First-principles data

crystal	symmetry	system	functional	result
SrBi2O4	C2/m	+1.5% biaxial strain in the (100) plane	PET-OMAD-S+D3(BJ) (machine-learned potential)	softest optical mode frequency at q = 0 (negative if unstable) 44.03 cm⁻¹
TiMnRhSn	F-43m, #216	constrained to the TiMnCoSn lattice	DFT (PBEsol)	magnetic moment 0.0 Bohr magnetons per atom